First-principles data

Compound  Space group  Functional  Result
AuAg3  Pmm2  PET-OMAD-S (machine-learned potential)  shear modulus (Hill average) 38.04 GPa; Young's modulus (Hill average) 103.8 GPa; Poisson's ratio (Hill average) 0.364; longitudinal speed of sound in a polycrystal 3.707 km/s; transverse speed of sound in a polycrystal 1.714 km/s; elastic Debye temperature 224.9 K
Li4MnTe4  I-42m  PBEsol  formation energy -0.55 eV/atom